Simulation summary

HSEsol run on ZrRu2Si (Fm-3m) finished: theoretical smallest valence-to-conduction band gap at the same k-point = 0.988 eV
DFT-HSE06 run on AlIn₃PAs₃ (P3m1, No. 156) finished: theoretical smallest valence-to-conduction band gap at the same k-point = 0.919 eV
DD-RSH-CAM run on ZnPbRb₂F₆ (Fm3̄m, No. 225) finished: theoretical smallest valence-to-conduction band gap at the same k-point = 8.529 eV
HSE12s run on LiNbO3-type zinc metagermanate (R3c, No. 161), shear strain of +5.4% between the [11̄00] and [112̄0] directions finished: theoretical smallest valence-to-conduction band gap at the same k-point = 4.092 eV